DFT results

When Cr3MoRu2 (R-3m) is calculated with HSE06, the calculated E_gap is 0.00 eV.